First-principles data

We ran r2SCAN+rVV10 on a sheet of Co2 Nb1 Te3 (P2$_{1}$/m) (2 layers) and found that its net spin moment is 0.4 μB per atom. We ran r2SCAN+rVV10 on the (010) facet of Ca2 Cr1 Nb1 O6 (P2$_{1}$/c) (11.0 Å film) (remark: not the ground state) and found that its net spin moment is 0.3 μB per atom. We ran TM on MgMn2F6 (R-3) and found that its net spin moment is 1.1 μB per atom. We ran optB88-vdW on the (0001) facet of Co4 Fe1 (R$\bar{3}$m) (8.0 Å film) and found that its net spin moment is 1.9 μB per atom. We ran DFT-r2SCAN on the (100) facet of Co1 F3 Na1 (Pnma) (11.2 Å film) (remark: not the ground state) and found that its net spin moment is 0.6 μB per atom. We ran AM05 on Pt4NiAl2Co3 (Amm2) and found that its net spin moment is 0.6 μB per atom. We ran DFT-r2SCAN on a (11-20) film of In1 N1 Ti2 (about 9 Å thick (on the ordered crystal's own axes), with Sc for the outermost In) and found that its net spin moment is 0.3 μB per atom. When the (10$\bar{1}$1) facet of Co4 Rh1 (R$\bar{3}$m) (8.8 Å film) is calculated with optB88-vdW, the net spin moment is 1.5 μB per atom. We ran DFT-PBEsol on the (100) surface of UPS (P4/nmm) (14.8 Å film) and found that its net spin moment is 0.7 μB per atom. When Co7Ge3 (C2/m) is calculated with DFT-PBEsol, the net spin moment is 0.4 μB per atom. We ran DFT-PBEsol on the (010) facet of Mg13 Mn1 (C2/m) (8.7 Å film) (remark: not the ground state) and found that its net spin moment is 0.2 μB per atom. We ran DFT-PBEsol on CsCo2S2 (I4/mmm) and found that its net spin moment is 0.3 μB per atom.